Simulation summary

r²SCAN+rVV10 predicts that GaLiRbI3 (P2_1/m) has an average net Bader charge per Rb atom of 0.83 e, an average net Bader charge per Li atom of 0.89 e, an average net Bader charge per Ga atom of 0.55 e and an average net Bader charge per I atom of -0.76 e.
r²SCAN+rVV10 predicts that La2YMgN (P4/mmm) has an average net Bader charge per La atom of 0.92 e, an average net Bader charge per Y atom of 1.08 e, an average net Bader charge per Mg atom of -0.98 e and an average net Bader charge per N atom of -1.95 e.
r²SCAN predicts that Al3ZnSr (I-4m2) has an average net Bader charge per Sr atom of 1.32 e, an average net Bader charge per Zn atom of -0.74 e and an average net Bader charge per Al atom of -0.19 e.
r²SCAN+U gives FeSrP2O7 (P2_1/c) an average net Bader charge per Sr atom of 1.72 e, an average net Bader charge per Fe atom of 1.52 e, an average net Bader charge per P atom of 3.88 e and an average net Bader charge per O atom of -1.57 e.
r²SCAN+rVV10 gives Ba3Pd2As3 (Cmcm) an average net Bader charge per Ba atom of 1.28 e, an average net Bader charge per Pd atom of -0.55 e and an average net Bader charge per As atom of -0.91 e.
r²SCAN predicts that Ti4Sb3 (I-43d) has an average net Bader charge per Ti atom of 1.10 e and an average net Bader charge per Sb atom of -1.46 e.
r²SCAN gives Mg2Ir2Al (P4/mbm) an average net Bader charge per Mg atom of 1.60 e, an average net Bader charge per Ir atom of -2.56 e and an average net Bader charge per Al atom of 1.93 e.
r²SCAN predicts that SrYCu2 (Amm2) has an average net Bader charge per Sr atom of 1.24 e, an average net Bader charge per Y atom of 1.33 e and an average net Bader charge per Cu atom of -1.29 e.